Within rev-vdW-DF2, Ru(CO)3 adsorbed on Ru(0001) precovered with 12.6 O per nm² (1.59 nm² cell) (remark: this method missed its lab check on clean surfaces; the clean surface's cell may differ in width; it binds differently on the clean surface) is found to have a change in adsorption energy relative to the clean surface (positive = weaker binding) of 1.79 eV.
a capacitor at V = 0 (film: wurtzite AlN (0001), both electrodes: NiSi₂ (001) with Ni termination) (film thickness 8 cation planes, fluorite NiSi₂ electrodes strained to the film, sharp interfaces, single domain) was studied in LDA on r2SCAN+rVV10 geometries (remark: the same calculation in HSE06 missed its lab check; an electrode reconstructed), where its electron SBH at the interface on the tail side of the polarization vector equals 2.55 eV, its conduction-band offset from the electrode Fermi level (P toward the interface) equals 1.85 eV, its hole Schottky barrier height with polarization pointing away from the interface equals 1.75 eV and its φBp at the interface where P points from the film into the electrode equals 2.45 eV.
Within r2SCAN ΔSCF on r2SCAN+rVV10 geometries, a surface N atom (bonded to H and Si, and to O of the adsorbate; 0.6 Å below the adsorbate-free surface's top heavy atom) beside adsorbed atomic O on amorphous Si₃N₄ with areal densities of 4.3 × 10¹⁴ NH₂/cm² and 4.3 × 10¹⁴ NH/cm² (surface concentration Γ = 0.86 nm⁻²) (remark: its lab check passed, but had no case like this; one small patch, and a learned potential made the glass; the surface is metastable, as it has a lower form; a bond of the surface opens) is found to have an initial-state N 1s chemical shift referenced to the substrate signal of 1.65 eV.
Within harmonic transition-state theory on r2SCAN+rVV10//rev-vdW-DF2, the reaction CH3CH2CH3* → CH3CHCH3* + H* on Co/Si-terminated CoSi(100) (remark: the same calculation in rev-vdW-DF2 missed its lab check on barriers; the slab's lower magnetic state isn't used) is found to have a log10(kf/s⁻¹) at 200 °C of 5.5, a log10(kf/s⁻¹) at 300 °C of 6.6, a log10(kf/s⁻¹) at 400 °C of 7.4, a base-10 logarithm of the per-site reverse rate constant in s⁻¹ at 300 °C and unit coverages of 8.5 and a log₁₀ of the surface reaction probability per collision from the gas phase at 300 °C of -4.0.
[Ta(C₄H₅NO₄)(OH)₃](aq) (distorted octahedral, singlet, ligand bound by 1 amine N and 2 carboxyl O; ligand, in any protonation state: iminodiacetate) was studied in B3LYP-D4/C-PCM with no outer waters, where its shortest Ta–O(carboxyl) bond length equals 2.067 Å, its maximum Ta–O(carboxyl) bond distance equals 2.085 Å, its length of the bond between Ta and the amine N of the ligand equals 2.346 Å, its shortest Ta–O(hydroxo) bond distance equals 1.895 Å and its longest Ta–O(hydroxo) distance equals 1.921 Å.
Within r2SCAN+rVV10, a 4-atom Pd cluster on bare monoclinic HfO2(-111) (lowest form found, unreacted with the surface) (remark: this method missed its lab check) is found to have an energy gain per atom on clustering of isolated adatoms (positive if clustering is favourable) of 0.63 eV, a detachment energy of one atom to an isolated adatom of 1.31 eV, an average binding energy per atom of the supported cluster, free-atom reference (positive = bound) of 3.01 eV and a ΔE of fission into supported clusters of size 2 and 2 of 1.84 eV.
Ga on Si's site in alpha-quartz SiO2 in P3221 (charge 0, spin 1/2, about C1 symmetry, nucleus: Si with 4 O at 1.60 to 1.62 Å, 4.06 Å from the atom with the most spin) was studied in PBEsol on HSE06 geometries (remark: HSE06, which gave the structure, may spread the hole too far), where its net unpaired spin inside the atomic Voronoi polyhedron equals 0.000 electrons.
the reaction Rh(C2H4)2(acac)* + H* → Rh(C2H4)2* + Hacac* on Rh(111) (Hacac: acetylacetone (enol), acac: acetylacetonate) was studied in r2SCAN+rVV10//rev-vdW-DF2 (remark: the same calculation in rev-vdW-DF2 missed its lab check; only an estimate, as no saddle converged; the slab's lower magnetic state isn't used), where its activation barrier with respect to the separately adsorbed reactants equals 1.20 eV.